DFT results

According to r2SCAN meta-GGA, glaserite-type Tl2MoO4 [P-3m1] has a nearest neighbours (Mo–O) of 1.77 Å and a nearest neighbours (Tl–O) of 2.40 Å. At the r2SCAN meta-GGA level, InZn₁₁ [I4₁/amd] shows an electrons per atom (filled shells, Zn 3d) of 10, a band centre from the Fermi level (filled shells, Zn 3d) of -7.86 eV, an electrons per atom (filled shells, In 5s) of 1.9, a band centre from the Fermi level (filled shells, In 5s) of -4.62 eV, an electrons per atom (filled shells, In 5p) of 2.6 and a band centre from the Fermi level (filled shells, In 5p) of -3.70 eV. According to r2SCAN meta-GGA, CuLa₃O₆ [P2/m] has an electron density of states mass of 4.3 m_e, an effective density of conduction states at 300 K of 2.3e+20 per cm³, a distance to the next conduction band of 3.35 eV, a hole mass of 2.5 m_e, a hole density of states mass of 2.9 m_e and an effective density of valence states at 300 K of 1.2e+20 per cm³. At the r2SCAN+rVV10 level, NpCs₅Se₆ [C2/m] shows a states at Fermi level with spin-orbit coupling of 0.72 per eV per atom. According to r2SCAN meta-GGA, Rb2Pd3S4 [Fddd] has a hole mass (along b) of 5.8 m_e, a hole mass (along a) of 6.4 m_e and a hole mass (along c) of 24 m_e. According to r2SCAN meta-GGA, Ga₆ZnHf [P4/mmm] has a width of hyperbolic range of 0.00 eV and a mean interband ε2 from 800 to 2500 nm of 88. At the r2SCAN+rVV10 level, Ba2BiBr [R-3m] shows a nearest neighbours (Ba–Bi) of 3.45 Å and a nearest neighbours (Ba–Br) of 3.53 Å. At the r2SCAN meta-GGA level, Sc₂GeS [R-3m] shows a reflectance (450 nm) of 38 %, a reflectance (550 nm) of 44 %, a reflectance (633 nm) of 43 % and a reflectance (650 nm) of 44 %.